DFT results

Task: estimate the PBEsol result for a single Cu adatom at an Ni-substituted B-type step of Cu(111), with every second edge atom replaced by Ni (remark: the added element's arrangement is assumed).
Answer: E(step foot) − E(terrace) -0.781 eV

Task: estimate the r2SCAN+rVV10 result for a single Rh adatom at an Co-substituted B-type step of Rh(111), with every second edge atom replaced by Co (remark: the added element's arrangement is assumed).
Answer: E(step foot) − E(terrace) -0.889 eV

Q: What does r2SCAN+rVV10 give for a single Ir adatom at an Mn-substituted B-type step of Ir(111), with every second edge atom replaced by Mn (remark: the adatom is metastable, as it's lower once it enters or rearranges the surface; the added element's arrangement is assumed)?
A: The E(step foot) − E(terrace) is -1.042 eV.